SrAg2Te2 in C2/c, (001) surface, 10.1 Å film | DFT (PBEsol) | electron affinity (EA) 3.32 eV
ScCo<sub>2</sub>ZnGe<sub>2</sub> in P-3m1, Cd<sub>Zn</sub>, on 1 of 6 sublattice sites | DFT (LDA) | density of states within about 0.4 eV of the Fermi energy 0.684 states/eV per atom
Y8Si3Ge5O28 in P1 | DFT (PBEsol) | transverse acoustic velocity v<sub>T</sub> in polycrystalline form 3.531 km s⁻¹ | Debye temperature Θ<sub>D</sub> from the average sound velocity 505.3 K
MgSnCoF<sub>6</sub> in P312 | r2SCAN+rVV10 | largest on-site spin moment 2.696 μB
Hf<sub>2</sub>ZrPbS<sub>4</sub>Te<sub>4</sub>, freestanding sheet | WC | density of states within about 0.4 eV of the Fermi energy 0.413 states/eV per atom
EuHCl in P4/nmm, La<sub>Eu</sub>, on 1 of 8 sublattice sites | hybrid DFT (HSE06) | calculated largest spacing between adjacent energy levels near the Fermi level 1.108 eV | calculated occupied-unoccupied gap 0.000 eV
AlB2-type VB<sub>2</sub> | DFT (LDA) | density of states within about 0.2 eV of the Fermi energy 0.410 states/eV per atom | average Fermi velocity 4.845 10⁵ m/s
Nb3WMo2 in Cm | r2SCAN+SOC | density of states within about 0.2 eV of the Fermi energy 0.605 states/eV per atom